We ran r²SCAN+rVV10 on the reaction O-H* + V(NEtMe)4 → O-V(NEtMe)3* + HNEtMe (first ligand exchange) on α-cristobalite SiO2(101) with 4.9 single silanols per nm² (1.63 nm² cell) and found that its zero-point correction to the adsorption energy before reaction is 0.01 eV.